* Al4 Lu1 Pd5 in No. 123: HSE03 theoretical electronic band gap 0.00 eV
* Br6 Ge1 Mn2 in No. 162: r2SCAN+rVV10 theoretical electronic band gap 2.74 eV